Calculated properties

Within rVV10, palladium-site platinum (PtPd) (site 4 of 4) in Sc₂Pd₉Te (No. 123) (doped with 11.1% platinum) is found to have a DOS within ~0.4 eV of EF of 0.708 states/eV per atom.
Within r²SCAN+rVV10, silicon-site iron (FeSi) in akimotoite (MgSiO₃) (1 out of 14) is found to have a total spin moment per cell of 4 μB and a maximum spin magnetic moment on a single atom of 3.348 μB.
Zr4Co7Ge6 (Im-3m) was studied in LDA, where its DOS within ~0.4 eV of EF equals 0.574 states/eV per atom.
A (010) slab of Sc₅As₄Se (No. 71) (slab thickness = 10.8 Å) was studied in rev-vdW-DF2, where its theoretical band gap equals 0.0 eV.
A neutral fluorine vacancy defect (VF) in SrSnF₆ (No. 149) (periodic cell with 24 atoms) was studied in r²SCAN, where its theoretical widest band gap in the vicinity of the Fermi level equals 3.308 eV and its theoretical energy gap between occupied and unoccupied states equals 1.367 eV.
Within PBEsol, CuCd₂AlS₄ (No. 82) is found to have a harmonic mean of the directional hole effective masses of 0.448 m0, a VRH shear modulus G of 24.71 GPa, a modulus of elasticity (Hill average) of 66.72 GPa, a single-crystal elastic constant C11 of 95.95 GPa, a single-crystal elastic constant C12 of 65.09 GPa and a single-crystal elastic constant C13 of 63.85 GPa.
Within rVV10, neutral antisite sulfur on the molybdenum sublattice (SMo) (next to 4 S and 2 Se) in Nb₂Mo₃S₇Se₃ (No. 8) (45-atom cell, μi = μi(pure element)) is found to have a formation energy E_f of 4.6 eV.
Within HSE06, Sc₂Te₃ (No. 12) is found to have a ΔEf of -1.5 eV/atom.
A (100) slab of MgAgCu₂ (No. 139) (slab thickness = 5.8 Å) was studied in r²SCAN, where its E_surf equals 1.2 J/m2.
Within HSE12, a (100) slab of LaSnSe (No. 129) (slab thickness = 4.2 Å) (remark: doubtful) is found to have a conduction band minimum below the vacuum level of 4.4 eV.
Neutral antisite aluminum on the gallium sublattice (AlGa) (site 4 of 4) in Ga₂Al₂AsSb₃ (No. 8) (periodic cell with 48 atoms) was studied in HSE06, where its theoretical widest band gap in the vicinity of the Fermi level equals 0.239 eV and its theoretical energy gap between occupied and unoccupied states equals 0.239 eV.
Within r²SCAN, the (110) surface of CoPt3 (P4/mmm) (3.8 Å film) is found to have a workfunction of 5.5 eV.